At the rev-vdW-DF2 level, Al in place of one Ir atom 2.3 Å below the Al/Ir-terminated IrAl(110) surface shows a h_Al above the clean-surface top atomic plane of -1.96 Å, a shift of Al from its lattice site of 0.38 Å, a minimum Al–Ir interatomic distance of 2.62 Å, a distance d(Al–Al) to the nearest Al of 2.70 Å, a QTAIM charge of Al of 1.47 e and a largest atomic displacement in the host lattice of 0.30 Å.
According to rev-vdW-DF2, Ru(10-15) (stepped surface) with Al on one top-plane Ru site has a h_Al above the clean-surface top atomic plane of 0.08 Å, a shift of Al from its lattice site of 0.08 Å, a minimum Al–Ru interatomic distance of 2.63 Å, a QTAIM charge of Al of 1.19 e and a largest atomic displacement in the host lattice of 0.07 Å.